Calculated properties

compound, experimental value, theory, calculated direct band gap [eV], crystal density [g/cc], signed distance to the hull of all other phases (positive above) [meV/atom]
scheelite-type BaO4W, density = 6.4 g/cm³ (tetragonal), B3LYP, 6.65, 6.08, -156